Simulation summary

The band of the symmetric Mo-F stretch of F bonded to Mo (mixed with the bend of OH bonded to two Al; one mode per cell) at the reacting site after the step O-MoF5* + H2O → O-MoF4(OH)* + HF (earlier: MoF6 binds at O-H and loses F as HF) on hydroxylated α-Al2O3(0001) (15.3 bridging OH/nm²) (1.4 nm² surface cell) was studied in r2SCAN+rVV10 (remark: the product may have lower forms; less sure, as it couples to atoms that were held), where its share of the named motion in the band equals 47 %.

The band of the bend of OH bonded to Si (mixed with the antisymmetric Si-O stretch of OH bonded to Si; motion of the slab's own bonds; the lower in wavenumber of 2 such; 5 modes per cell) on α-quartz SiO2(0001) with 9.7 geminal silanols per nm² (1.4 nm² surface cell) was studied in r2SCAN+rVV10, where its share of the named motion in the band equals 73 %.

Within r2SCAN+rVV10, the band of the bend of NH bonded to Hf and Si (mixed with the symmetric N-C stretch of CH3 bonded to N; one mode per cell) at the reacting site after the step N-H* + Hf(NMe2)4 → N-Hf(NMe2)3* + HNMe2 on β-Si3N4(0001) with 6.0 NH2 and 6.0 NH per nm² (1.5 nm² cell) (remark: the product may have lower forms) is found to have a share of the named motion in the band of 56 %.

The band of the symmetric Mo-Cl stretch of Cl bonded to Mo (mixed with the motion of the slab's own bonds; one mode per cell) at the reacting site after the step Si-H* + MoCl5 → Si-MoCl4* + HCl on dimerized Si(100) slab (2×1 reconstruction, one terminal H per dimer atom) (1.2 nm² surface cell) was studied in r2SCAN+rVV10 (remark: the product may have lower forms; less sure, as it couples to atoms that were held), where its share of the named motion in the band equals 51 %.